Computed values

1. single Co adatom on the Cu_0.75Pb_0.25 top layer of Cu(100): transition-state theory on PBEsol with r2SCAN+rVV10's prefactor (remark: not checked against measurements; the adatom is metastable, as it's lower once it enters or rearranges the surface; the added element's arrangement is assumed; the prefactor is assumed, and may be tenfold off) exchange rate per path with a surface atom at 25 °C 1.2e+08 s⁻¹, exchange rate per path with a surface atom at 100 °C 9.8e+08 s⁻¹, exchange rate per path with a surface atom at 250 °C 1e+10 s⁻¹, exchange rate per path with a surface atom at 400 °C 3.9e+10 s⁻¹
2. one adsorbed Co atom on an Mg(0001) substrate: transition-state theory on RPBE with r2SCAN+rVV10's prefactor (remark: the same calculation in r2SCAN+rVV10 missed its lab check on barriers; may be too low, as the atom has already sunk at this saddle; the prefactor is assumed, and may be tenfold off) exchange rate per path with a surface atom at 25 °C 320000 s⁻¹, exchange rate per path with a surface atom at 100 °C 7.6e+06 s⁻¹, exchange rate per path with a surface atom at 250 °C 2.8e+08 s⁻¹, exchange rate per path with a surface atom at 400 °C 2.1e+09 s⁻¹
3. one adsorbed Cr atom on an Au(100) substrate: transition-state theory on RPBE with r2SCAN+rVV10's prefactor (remark: the same calculation in r2SCAN+rVV10 missed its lab check on barriers; the prefactor is assumed, and may be tenfold off; only a scale, as the barrier is under 3 kT) exchange rate per path with a surface atom at 400 °C 3e+11 s⁻¹
4. one adsorbed Pt atom on an Mo(100) substrate: transition-state theory on RPBE with PBEsol's prefactor (remark: the same calculation in r2SCAN+rVV10 missed its lab check on barriers; probably depends on the cell's size; the prefactor is assumed, and may be tenfold off) exchange rate per path with a surface atom at 25 °C 0.00016 s⁻¹, exchange rate per path with a surface atom at 100 °C 0.28 s⁻¹, exchange rate per path with a surface atom at 250 °C 1400 s⁻¹, exchange rate per path with a surface atom at 400 °C 160000 s⁻¹